{"compound": "CuSc₂O", "space_group": "#160", "method": "SevenNet-0 (machine-learned potential)", "remark": "without LO-TO splitting", "highest phonon wavenumber at q = 0 (without LO–TO splitting) [cm^-1]": 363}
{"compound": "Mg₂CuAlSe₄", "space_group": "#121", "system": "(100)-plane biaxial strain: -3%", "method": "PET-OMAD-S (machine-learned potential)", "remark": "without LO-TO splitting", "highest phonon wavenumber at q = 0 (without LO–TO splitting) [cm^-1]": 352}